Calculated properties

We ran r2SCAN on ZrGeO4 (space group P4/nbm) (remark: doubtful) and found that its orientationally averaged effective hole mass (harmonic average) is 2.147 m_e.

When the V-Mo-Sn compound VMo5Sn2 (space group P-4m2) is calculated with revTPSS, the mean density of states in a window of roughly ±0.2 eV centred on EF is 0.583 states/eV per atom.

We ran r2SCAN+rVV10 on PdSiSe3 (space group C2/m) (+1% uniaxial deformation along [100]) and found that its average volume per atom is 24.1 Å³/atom.

When silver cadmium tin selenide (Ag2CdSnSe4) (space group Ama2) is calculated with PET-OMat-S (machine-learned potential), the shear modulus (VRH average) is 9.34 GPa, the Hill Young's modulus EH is 25.97 GPa, the highest phonon frequency at q = 0 for the cell used in the calculation is 200.6 cm⁻¹, the E − E(I-42m ordering) is 66.28 meV/atom, the Poisson's ratio (Voigt–Reuss–Hill average) is 0.391 and the longitudinal wave velocity of the polycrystalline aggregate is 3.104 km/s.

When strontium ruthenium iron oxide (SrRuFeO6) (space group P-31c) (-3% isotropic strain within the (0001) plane) is calculated with PBEsol+SOC (remark: doubtful: the cells may be in different spin or electronic states, so their differences needn't come from the stated change), the highest spin moment of any atom is 1.831 Bohr magnetons and the magnitude of the largest atomic orbital magnetic moment is 0.075 Bohr magnetons.

When YAlGeO5 (space group Pbam) (+1.5% biaxial strain in the (010) plane) is calculated with PBEsol, the average volume per atom is 10.8 Å³/atom.

We ran BLYP+D3 on Cd3MgS2Te2 (space group Pmm2) (+0.8% biaxial strain in the (100) plane) and found that its calculated band gap is 0.96 eV.

When In2ScB2N5 (space group R3m) is calculated with MS0 (remark: doubtful), the orientationally averaged effective hole mass (harmonic average) is 0.607 m_e.